Simulation summary

gaseous GaMe(OMe)2⁻, doublet, anion of: dimethoxo(methyl)gallium | ωB97X-D3(BJ) | E_ZPE: 3.179 eV
gaseous MoCp2Br⁻, singlet, anion of: bromobis(cyclopentadienyl)molybdenum | ωB97X-D3(BJ) | E_ZPE: 4.618 eV
gaseous ReO2F⁻, doublet, anion of: fluorodioxorhenium | ωB97X-D3(BJ) | E_ZPE: 0.199 eV
gaseous SnCl2(OH2), name: aquadichlorotin | ωB97X-D3(BJ) | E_ZPE: 0.739 eV | min. harmonic vib. freq.: 111 cm-1 | maximum harmonic vibrational wavenumber: 3825 cm-1
gaseous InMe(OSiH3)⁺, singlet, cation of: methyl(siloxo)indium | ωB97X-D3(BJ) | E_ZPE: 1.799 eV
gaseous AsCl2(NEtMe)⁺, doublet, cation of: dichloro(ethylmethylamino)arsine | ωB97X-D3(BJ) (remark: the ion is at best metastable) | E_ZPE: 3.081 eV
gaseous Au(CO)⁺, singlet, cation of: carbonylgold | ωB97X-D3(BJ) | E_ZPE: 0.207 eV
gaseous Sc(OMe)⁺, doublet, cation of: methoxoscandium | ωB97X-D3(BJ) | E_ZPE: 1.137 eV | min. harmonic vib. freq.: 163 cm-1 | maximum harmonic vibrational wavenumber: 3155 cm-1
gaseous IrCl4, name: iridium tetrachloride | ωB97X-D3(BJ) | E_ZPE: 0.138 eV | maximum harmonic vibrational wavenumber: 425 cm-1
gaseous C2H5Cl⁺, doublet, cation of: chloroethane | ωB97X-D3(BJ) | E_ZPE: 1.754 eV | min. harmonic vib. freq.: 206 cm-1 | maximum harmonic vibrational wavenumber: 3232 cm-1
gaseous Ir(MeCp)⁻, quartet, anion of: (methylcyclopentadienyl)iridium | ωB97X-D3(BJ) | E_ZPE: 2.992 eV
gaseous Cu(thd)⁻, doublet, anion of: (2,2,6,6-tetramethyl-3,5-heptanedionato)copper | ωB97X-D3(BJ) | E_ZPE: 7.674 eV